First-principles data

Q: What does r2SCAN-D4//ωB97X-D3(BJ) give for the encounter complex for gas-phase conversion of InHCl₂ and AlH₃ into InH₂Cl and AlH₂Cl by ligand exchange (total electron spin 0) (remark: not checked against measurements)?
A: The H − H(separated reactants) at 298 K is -85.8 kJ/mol.